Computed values

| formula | space group | system | method | remark | result |
|---|---|---|---|---|---|
| Al₁₀NiPtTi₂ | I4/mmm, No. 139 | - | DFT-r2SCAN | - | ρ 4.655 g/cm3; mean nearest-neighbour (NN) spacing 2.532 Å; cell length a 5.817 Å; lattice constant c 13.06 Å; Ni–neighbour distance averaged over the 8 closest atoms 2.420 Å; Pt–neighbour distance averaged over the 8 closest atoms 2.523 Å |
| Mg2Si | P-62m | neutral Si interstitial, 54-atom cell | DFT-r2SCAN | - | maximum change in position of a host atom 1.785 Å |
| CMo₂NTa₂ | P3̄m1, No. 164 | (112̄0) facet, 9.3 Å thick | DFT-PBEsol | - | density of states within about 0.2 eV of the Fermi energy 0.655 states/eV per atom |
| Co₂NiRh | P4mm, No. 99 | (110) facet, 3.6 Å thick | rMS-RPBEl | - | net magnetization 1.5 μB/atom |
| Pd₉WZn₂ | P4/mmm, No. 123 | Au atom occupying a Pd lattice site (Au(Pd)) (site 3 of 4), doped with 11.1% gold | vdW-DF-cx | - | density of states within about 0.4 eV of the Fermi energy 0.530 states/eV per atom |
| AlGeLa | P6₃/mmc, No. 194 | Hf atom occupying a La lattice site (Hf(La)) (site 1 of 2), 1 out of 12 | rVV10 | - | density of states within about 0.4 eV of the Fermi energy 0.419 states/eV per atom |
| Mo3W5Cr | Imm2 | - | PET-OMat-S (machine-learned potential) | - | V/N 16 Å3/atom |
| AlZnZr₂ | - | film, in (010) orientation,, thickness ≈ 8 Å, indices referred to the ordered cell, Mg substituted for the outermost Al | DFT-r2SCAN | - | work function 3.3 eV |
| TiSi2-type Ge₂Ti | - | (110) facet, 6.5 Å thick | DFT-PBEsol | - | density of states within about 0.2 eV of the Fermi energy 0.560 states/eV per atom |
| Cu₂InIrSc₄ | R3̄m, No. 166 | neutral In vacancy (V(In)), relative to the pure elements, supercell of 32 atoms | DFT-PBEsol | - | ΔEf 1.8 eV |
| HfPd5In4 | P4/mmm | (110) surface, 4.7 Å film | BEEF-vdW | doubtful: it includes the strain energy of another functional's geometry | surface energy per unit area 0.9 J m-2 |
| Ga₂YZn₄ | Cmmm, No. 65 | (110) facet, 3.9 Å thick | DFT (LDA) | doubtful: it includes the strain energy of another functional's geometry | surface energy per unit area 1.6 J m-2 |
| BiNb₅ | Cmmm, No. 65 | (100) facet, 4.6 Å thick | DFT-HSE06 | - | work function 4.3 eV |
| In2PAs | Pmn21 | (100) surface, 8.5 Å film | DFT (LDA) | - | calculated band gap 1.0 eV |
| AcHO₂ | P2₁/m, No. 11 | (100) facet, 13.0 Å thick | DFT-HSE06 | - | calculated band gap 4.2 eV |
| ordered TiTe₁.₅Se₁.₅ | Pm, No. 6 | - | SCAN+rVV10 | - | density of states within about 0.4 eV of the Fermi energy 0.262 states/eV per atom |
| Co₂RuTa | I4/mmm, No. 139 | - | HISS | - | calculated band gap 0.0 eV |
| Co₂SnZr₂ | Cmmm, No. 65 | - | PET-OMat-S (machine-learned potential) | without LO-TO splitting | highest optical phonon frequency at Γ 225 1/cm |
| In₃MgPd₄ | I4/mmm, No. 139 | neutral Pd on the In site (Pd(In)) (8-fold site), 32-atom simulation cell | r²SCAN+D3(BJ)-ATM | - | density of states within about 0.4 eV of the Fermi energy 0.347 states/eV per atom |
| Fe₅Mn₃ | Pmm2, No. 25 | - | DFT-PBEsol | doubtful | cell length a 2.437 Å; cell length b 3.879 Å; lattice constant c 8.482 Å; ρ 9.198 g/cm3; mean nearest-neighbour (NN) spacing 2.393 Å; Fe–neighbour distance averaged over the 12 closest atoms 2.417 Å |
| LiCa2TcH6 | Fm-3m | neutral Tc-on-Li antisite, 40-atom cell, from the pure elements | DFT (LDA) | doubtful: it includes the strain energy of another functional's geometry | ΔEf 2.4 eV |
| H₂Ra₂Te | I4/mmm, No. 139 | (101) facet, 4.2 Å thick | HSEsol | - | VBM depth below vacuum 3.7 eV |
| GaLaPd | P6̄m2, No. 187 | Pt atom occupying a Pd lattice site (Pt(Pd)), doped with 16.7% platinum | rMS-RPBEl | - | density of states within about 0.4 eV of the Fermi energy 0.744 states/eV per atom |
| Co₇Fe | Fm3̄m, No. 225 | Al atom occupying a Fe lattice site (Al(Fe)), 1 out of 4 | DFT-r2SCAN | - | density of states within about 0.4 eV of the Fermi energy 0.663 states/eV per atom; degree of spin polarisation around EF -60.94 %; M_tot per cell 57.51 Bohr magnetons; maximum local spin moment 2.904 Bohr magnetons |
| PtRh₂ | I4/mmm, No. 139 | (101) facet, 10.5 Å thick | v2-sregTM | - | work function 4.9 eV |
| Ca₂CuLa | P4mm, No. 99 | neutral Cu on the La site (Cu(La)), relative to the pure elements, supercell of 32 atoms | DFT (LDA) | doubtful: it includes the strain energy of another functional's geometry | ΔEf 1.1 eV |
| Pt₃RuY₄ | P4/mmm, No. 123 | neutral Ru on the Y site (Ru(Y)) (14-fold site), 32-atom simulation cell | vdW-DF2 | - | density of states within about 0.4 eV of the Fermi energy 0.661 states/eV per atom |
| delta-GeMn₂O₄ | - | (010) facet, 4.6 Å thick | DFT-PBEsol | not the ground state | work function 3.8 eV |
| InPd₃Sn₄Sr₂ | P4̄m2, No. 115 | neutral In self-interstitial (Inᵢ), 30-atom simulation cell | DFT-r2SCAN | - | density of states within about 0.4 eV of the Fermi energy 0.346 states/eV per atom |
| AlAuCu₃Ga₃Zr₄ | R3m, No. 160 | - | DFT-r2SCAN | - | bulk modulus B0 122 GPa |
| Ta6Mo5Co | Immm | - | DFT-r2SCAN | - | enthalpy of formation -0.2 eV atom⁻¹ |
| AsCuMg | P3m1, No. 156 | (112̄0) facet, 4.1 Å thick | AM05 | - | electron affinity χ 3.8 eV |